Q: What does PET-MAD-S 1.6 (machine-learned potential) give for the HgCdSSe (112̄0) surface [P3m1, #156] (6.3 Å thick film)?
A: The surface energy is 0.30 J/m2.

Task: estimate the EAM (force field) result for the δ-Ni₂Al₃ (0001) surface [P3̄m1, #164] (19.6 Å thick film).
Answer: surface energy 1.36 J/m2

Q: What does PBEsol give for the (110) surface of FeCoNi2 [Pmmm] (4.0 Å film)?
A: The surface energy is 2.38 J/m2.

Task: estimate the PBEsol result for the NbTaCN (112̄0) surface [R3m, #160] (6.3 Å thick film).
Answer: surface energy 3.05 J/m2

When Pb (Fm-3m) is measured, the mean surface energy is 0.56 J/m² (generally measured just below the melting point).
Q: What does r2SCAN give for the hcp Pb (0001) surface (17.5 Å thick film) (remark: doubtful: it includes the strain energy of another functional's geometry)?
A: The surface energy is 0.25 J/m2.

Q: What does optB86b-vdW give for the (11-20) surface of MoP [P-6m2] (9.7 Å film) (remark: doubtful: it includes the strain energy of another functional's geometry)?
A: The surface energy is 2.77 J/m2.

Task: estimate the CHGNet 0.3.0 (machine-learned potential) result for the (010) surface of FeNiB2 [Amm2] (5.8 Å film).
Answer: surface energy 1.57 J/m2

Q: What does PBE+D3(BJ) give for the Si₂CGe (112̄0) surface [P3m1, #156] (6.9 Å thick film) (remark: doubtful: it includes the strain energy of another functional's geometry)?
A: The surface energy is 0.64 J/m2.

Task: estimate the PBEsol result for the Nb₂Ti₃N₅ (001) surface [Immm, #71] (22.8 Å thick film).
Answer: surface energy 2.80 J/m2

In experiments on Mg (P63/mmc), the mean surface energy is 0.79 J/m².
Task: estimate the r2SCAN result for the face-centered cubic Mg (311) surface (5.4 Å thick film).
Answer: surface energy 0.81 J/m2

Q: What does PBE give for the (100) surface of YCuAs2 [P4/nmm] (3.9 Å film) (remark: doubtful: it includes the strain energy of another functional's geometry)?
A: The surface energy is 1.03 J/m2.

Experimentally, NaCl (Fm-3m) has a surface energy of 0.3 J/m² (experimental).
Task: estimate the LDA result for the (110) surface of rock-salt NaCl [Fm-3m] (4.0 Å film) (remark: doubtful: it includes the strain energy of another functional's geometry).
Answer: surface energy 0.36 J/m2